Calculated properties

When Br/m-ZrO2(-111) (bare surface) (surface concentration 0.75E14 cm-2) is calculated with r2SCAN+rVV10 (remark: not checked against measurements), the energy of adsorption, negative when adsorption is favorable is -1.31 eV and the adsorption energy relative to ½ Br2 is -0.14 eV.

When Si dangling bond back-bonded to two Si and one O near the Al2O3/Si(001) interface (0.6 Å into the Si from interface 2, the lower (001) face of Si against Al2O3, total charge 0, reaction: Si• + NH3 → Si-NH2 + H) is calculated with r2SCAN+rVV10 (remark: one path at one site in one model; the bonds that change differ from those named; the released atom ends up bonded, not free; not checked against measurements), the reverse reaction barrier is 1.01 eV.

We ran r2SCAN+rVV10 on an M-phase (P21/c) ZrO2 (-111) film with 6 layers of metal ions and vacuum on both sides (clean film with 1 Ba on the Zr sublattice and 1 O vacancy per cell (A = 44 Å²), Ba in the center layers) (remark: not checked against measurements) and found that its average ECN of Ba is 6.8, its ⟨d_bond⟩ of Ba is 2.595 Å, its average Bader effective charge of Ba is 1.55 e, its min. V_O–Ba spacing is 1.41 Å and its change in bond vectors far from the dopant atoms (mean) is 0.03 Å.

We ran HSE on an O vacancy near the amorphous Al2O3/β-Ga2O3(-201) interface (0.7 Å into the amorphous Al2O3 from interface 2, total charge +2, reaction: H in the O vacancy + H on a nearby anion → the vacancy + H2) (remark: one path at one site in one model; not checked against measurements) and found that its reverse reaction barrier is 0.14 eV.